Calculated properties

compound; space group; functional; remark; result
triclinic MnTiSiO₅; P-1; r2SCAN+U; -; "maximum local magnetic moment 4.13 Bohr magnetons; saturation magnetisation μ_0M_s 0.00 T; energy of the lowest non-ferromagnetic order relative to the ferromagnetic state -0.9 meV per magnetic atom"
CuGe2O5; Pnma; DFT-HSE06; -; "maximum local magnetic moment 0.77 Bohr magnetons; saturation magnetisation μ_0M_s 0.00 T; energy of the lowest non-ferromagnetic order relative to the ferromagnetic state -3 meV per magnetic atom"
rhombohedral Sr₆Ni₅O₁₅; R-3; r2SCAN+U; the magnetic order is undecided; "maximum local magnetic moment 1.67 Bohr magnetons; saturation magnetisation μ_0M_s 0.07 T; energy of the lowest non-ferromagnetic order relative to the ferromagnetic state 0.0 meV per magnetic atom"
MnCu7; I4/mmm; DFT-r2SCAN; -; "maximum local magnetic moment 3.90 Bohr magnetons; saturation magnetisation μ_0M_s 0.52 T; magnitude of the spin polarization at the Fermi level 9 %; energy of the lowest non-ferromagnetic order relative to the ferromagnetic state 38 meV per magnetic atom"
trigonal CoCu; P-3m1; DFT-r2SCAN; the magnetic order is undecided; "maximum local magnetic moment 1.94 Bohr magnetons; saturation magnetisation μ_0M_s 0.00 T; magnitude of the spin polarization at the Fermi level 0.00 %; energy of the lowest non-ferromagnetic order relative to the ferromagnetic state -1 meV per magnetic atom"
trigonal K₂HfTe₂Br; P-3m1; r2SCAN+rVV10; the magnetic order is undecided; "maximum local magnetic moment 0.10 Bohr magnetons; saturation magnetisation μ_0M_s 0.01 T; magnitude of the spin polarization at the Fermi level 17 %; energy of the lowest non-ferromagnetic order relative to the ferromagnetic state 1 meV per magnetic atom"
triclinic MnSnGeO₅; P-1; r2SCAN+U; -; "maximum local magnetic moment 4.13 Bohr magnetons; saturation magnetisation μ_0M_s 0.00 T; energy of the lowest non-ferromagnetic order relative to the ferromagnetic state -2.7 meV per magnetic atom"
AlCrZr12N16; P4/mmm; DFT-PBEsol; the magnetic order is undecided; "maximum local magnetic moment 2.10 Bohr magnetons; saturation magnetisation μ_0M_s 0.00 T; magnitude of the spin polarization at the Fermi level 0.00 %; energy of the lowest non-ferromagnetic order relative to the ferromagnetic state -2 meV per magnetic atom"
rhombohedral Pb₂CrOsO₆; R-3; r2SCAN+U; -; "maximum local magnetic moment 2.33 Bohr magnetons; saturation magnetisation μ_0M_s 0.00 T; energy of the lowest non-ferromagnetic order relative to the ferromagnetic state -186 meV per magnetic atom"
cubic Sm₂Mn₂O₇; Fd-3m; r2SCAN+U; 4f moments left out; "maximum local magnetic moment 2.75 Bohr magnetons; saturation magnetisation μ_0M_s 0.55 T; energy of the lowest non-ferromagnetic order relative to the ferromagnetic state 6 meV per magnetic atom"
rhombohedral Ba₃P; R-3m; r2SCAN+rVV10; the magnetic order is undecided; "maximum local magnetic moment 0.10 Bohr magnetons; saturation magnetisation μ_0M_s 0.00 T; magnitude of the spin polarization at the Fermi level 0.00 %"
CuMoO4; P21/c; r2SCAN+U; -; "maximum local magnetic moment 0.72 Bohr magnetons; saturation magnetisation μ_0M_s 0.00 T; energy of the lowest non-ferromagnetic order relative to the ferromagnetic state -3 meV per magnetic atom"